Calculated properties

Crystal & Space group & Case & Functional & Remark & Result \\
\hline
clean GaAs(110) & - & etch step *GaF2 + HF(g) → *GaF2-F + H (on 1 As), where F is shared with Ga (HF splitting its H-F bond; once the site has reacted with 2 HF), simulation cell of 1.35 nm² & transition-state theory on rev-vdW-DF2//r2SCAN+rVV10 & not checked against measurements; a barrierless path may exist; the molecule first splits at other atoms & log₁₀ k, k in s⁻¹, for crossing the barrier from an intermediate at 25 °C 4.7; log₁₀ k, k in s⁻¹, for crossing the barrier from an intermediate at 250 °C 7.9; log₁₀ k, k in s⁻¹, for crossing the barrier from an intermediate at 600 °C 9.6 \\
CF$_2$/H(1 ML, fcc)/Co(0001) & - & intact molecule, surface coverage 1.19 nm^-2 & rev-vdW-DF2 & at best metastable, as a reacted form is lower in r2SCAN+rVV10 & min. d(C–Co), adsorbate C to surface Co 1.94 angstrom \\
β-Si$_3$N$_4$(0001) slab whose surface carries 6.0 F atoms and 6.0 NH species per nm² & - & ligand transfer F* + AlCl3 → Cl* + AlFCl2, which hands Cl to a top Si atom (originally bonded to 3 N and 1 F), surface area of 1.50 nm² per cell & RPBE//r2SCAN+rVV10 & not checked against measurements & E$_{ads}$ before reaction (negative = bound) -0.07 eV; E$_{rxn}$, isolated reactants to isolated products 0.48 eV; reaction energy with products still adsorbed, relative to the separated reactants 0.35 eV; energy to desorb the gaseous product 0.13 eV \\
zinc oxide & - & Re$_\text{Zn}$, μ$_{tot}$(q = +4) = 1 μB, μ$_{tot}$(q = +3) = 2 μB & HISS & an unsure charge correction & generalised configuration coordinate offset ΔQ between the +4 and +3 charge states 3.11 amu^½ Å; maximum ionic displacement between the +4 and +3 charge states 0.22 angstrom \\
H$_2$O$_2$* → 2 OH* step on Rh(111) bearing an adlayer of 3.0 PF$_3$/nm² & - & in-plane cell area 1.01 nm² & rev-vdW-DF2 & this method missed its lab check on clean surfaces' barriers & E$_{TS}$ − E$_{IS}$, with the adsorbed reactant as initial state 0.09 eV; reverse activation barrier from the separately adsorbed products 2.90 eV \\
rutile tin dioxide & P4$_2$/mnm & Fe$_\text{Sn}$, most stable configuration of each charge state & DD-r2SCAN & the supercell may bias an open shell's anisotropy; not checked against measurements & rate of change of the formation energy with equibiaxial tensile strain in (001), charge -1, Fermi level at the top of the valence band 11 meV/%; ∂E$_{form}$/∂ε for [100] uniaxial loading with free lateral relaxation, tensile strain positive, charge -1, Fermi energy at the VBM 2 meV/% \\
freestanding (001)-oriented antipolar Pbca Hf$_{0.5}$Zr$_{0.5}$O$_2$ thin film with a thickness of 6 cation layers & - & indexed on a 10.0 × 5.2 × 5.1 Å cell, Hf and Zr in alternate planes, bare, doped with 1 Ti for Hf per 53 Å² cell, dopants in the outermost cation layer & r2SCAN on r2SCAN+rVV10 geometries & not checked against measurements & solution energy with chemical potentials set by rutile TiO$_2$ and m-HfO$_2$ -0.607 eV per Ti; change in vacuum-level offset upon doping (face nearer the dopants minus far face) 0.10 eV \\
amorphous oxide with a metal composition of In:Ga:Zn = 1:4:1 & - & O atom (bonded to 1 In and 2 Ga; 3.86 Å from the defect) at interstitial H (charge +1; as a hydroxyl; nearest metals Ga at 2.4 Å, Ga at 2.4 Å, Ga at 2.7 Å, In at 3.1 Å and Ga at 3.1 Å) & HSE06 on r2SCAN geometries & such values missed their lab check; a learned potential made the glass & oxygen-17 quadrupolar coupling C_Q 5.12 MHz \\